First-principles data

- Rb₂NbCl₆ (space group Fm-3m, cubic): r2SCAN+rVV10 net magnetization 0.047 T
- Ca₃Co₂Cu₂As₄ (space group P-3m1, trigonal): r2SCAN meta-GGA total magnetic moment per atom 0.0 μB per atom